Computed values

Compound; Space group; Case; Method; Result
ordered SnS1.75Se0.25; R3m; -; DFT (PBE); "lattice constant a 7.532 angstrom; unit cell dimension c 18.22 angstrom"
PtPdTe4; C2/m; -; PET-MAD-S 1.6 (machine-learned potential); "VRH shear modulus G 22.75 GPa; VRH Young's modulus 57.06 GPa"
Ta2WMoS8; Pmm2; neutral Ta vacancy (site 2 of 2), 24-atom cell, from the pure elements; PBE+D3(BJ); ΔE_f 6.67 eV
ordered Ga0.5Al0.5Bi; P3m1; (11-20) facet, 6.7 Å thick; optB88-vdW; electron affinity χ 4.24 eV